Calculated properties

When a neutral Te vacancy (site 1 of 2) in In3GaTe2Se2 in P3m1 (32-atom cell, from the pure elements) is calculated with PBEsol+D3(BJ) (remark: doubtful: it includes the strain energy of another functional's geometry), the formation energy is 2.02 eV.
When a neutral O vacancy (site 3 of 4) in ZrTiO4 in P21/m (24-atom cell, from the pure elements) is calculated with revPBE (remark: doubtful: it includes the strain energy of another functional's geometry), the formation energy is 4.78 eV.
When a neutral V_Ge center (next to 2 Ge, 1 Mo, 3 Si and 4 W) in W2Mo2Ge3Si5 in Pm (24-site supercell, all Δμ = 0 relative to the elemental phases) is calculated with PET-OMat-S (machine-learned potential), the formation energy is 1.41 eV.
When a neutral V_Sn center in SnSi7 in P-43m (32-atom simulation cell, Si-rich chemical potentials) is calculated with DFT (PBE), the formation energy is 3.84 eV.
When a neutral As_Ga center (site 2 of 2) in In2Ga2AlAs5 in R3m (40-site supercell, all Δμ = 0 relative to the elemental phases) is calculated with DFT (PBEsol) (remark: doubtful), the formation energy is 1.71 eV.
When a neutral V_Zn center (site 1 of 2) in CdZn2Se3 in P63mc (48-site supercell, all Δμ = 0 relative to the elemental phases) is calculated with DFT (r2SCAN) (remark: doubtful), the formation energy is 3.53 eV.
We ran SevenNet-0 (machine-learned potential) on a neutral V_C center (next to 4 C) in GeC7 in P-43m (32-atom simulation cell, Ge-rich chemical potentials) and found that its formation energy is 2.74 eV.
We ran PBE+D4 on a neutral V_S center (site 2 of 3) in Cd5S3Se2 in R3m (30-site supercell, all Δμ = 0 relative to the elemental phases) (remark: doubtful: it includes the strain energy of another functional's geometry) and found that its formation energy is 3.06 eV.
We ran LAK on a neutral V_Zr center in ZrNbO4 in P-4m2 (24-site supercell, all Δμ = 0 relative to the elemental phases) (remark: doubtful: it includes the strain energy of another functional's geometry) and found that its formation energy is 4.79 eV.
When a neutral C vacancy (site 4 of 6) in SnSiC2 in P3m1 (36-atom cell, from the pure elements) is calculated with MACE-MPA-0+D3(BJ) (machine-learned potential), the formation energy is -0.87 eV.
We ran PET-OMat-S (machine-learned potential) on a neutral La vacancy in LaAu in Cmcm (under -0.5% of biaxial strain in the (001) plane, 24-atom cell, La-rich) and found that its formation energy is 2.16 eV.
We ran SCAN on a neutral O_i center in Sn2GeSi in R3m (28-site supercell, all Δμ = 0 relative to the elemental phases) (remark: doubtful: it includes the strain energy of another functional's geometry) and found that its formation energy is -3.34 eV.
We ran MACE-MPA-0 (machine-learned potential) on a neutral Si_Ge center in GeSi4C in P3m1 (24-site supercell, all Δμ = 0 relative to the elemental phases) and found that its formation energy is -0.21 eV.
We ran PET-OMat-S (machine-learned potential) on a neutral Sb_Li center in LiSb in P4/mmm (32-atom simulation cell, Li-rich chemical potentials) and found that its formation energy is 2.70 eV.
We ran DFT-LDA on a neutral Nb_W center in NbWS4 in P-6m2 (24-site supercell, all Δμ = 0 relative to the elemental phases) (remark: doubtful: it includes the strain energy of another functional's geometry) and found that its formation energy is -0.86 eV.
We ran rev-vdW-DF2 on a neutral Sc_Sb center in ScGe2SbTe5 in P3m1 (36-site supercell, all Δμ = 0 relative to the elemental phases) and found that its formation energy is -2.54 eV.
When a neutral V_Sb center (next to 1 Ga and 3 In) in In2GaSb3 in P3m1 (24-site supercell, all Δμ = 0 relative to the elemental phases) is calculated with PBE+D3(BJ) (remark: doubtful: it includes the strain energy of another functional's geometry), the formation energy is 2.00 eV.
We ran DFT-LDA on a neutral V_Pb center (site 1 of 2) in PZT 50/50 in P4mm (30-site supercell, all Δμ = 0 relative to the elemental phases) and found that its formation energy is 4.74 eV.
When a neutral V_Cr center (site 2 of 2) in chromium trichloride in P3212 (24-atom simulation cell, Cl-rich chemical potentials) is calculated with DFT-LDA (remark: doubtful: it includes the strain energy of another functional's geometry), the formation energy is 0.35 eV.
When a neutral Ge-on-Si antisite (next to 3 Ge and 1 Si) in SiGe in Pmc21 (24-atom cell, Ge-rich) is calculated with DFT-LDA, the formation energy is 0.02 eV.
When a neutral Na_Cr center in NaCrN2 in I-42d (32-site supercell, all Δμ = 0 relative to the elemental phases) is calculated with DFT (PBE) (remark: doubtful), the formation energy is 1.83 eV.
We ran PET-MAD-S 1.6+D3(BJ) (machine-learned potential) on a neutral V_Mo center in MgH2MoO5 in P-1 (36-site supercell, all Δμ = 0 relative to the elemental phases) and found that its formation energy is 11.86 eV.
We ran SevenNet-0 (machine-learned potential) on a neutral Ge_i center in GeBiSb3Te7 in P3m1 (36-site supercell, all Δμ = 0 relative to the elemental phases) (remark: doubtful: it includes the strain energy of another functional's geometry) and found that its formation energy is 0.47 eV.
When a neutral V_As center (site 1 of 4) in Ga3PAs2 in P3m1 (36-site supercell, all Δμ = 0 relative to the elemental phases) is calculated with DFT (PBE), the formation energy is 2.91 eV.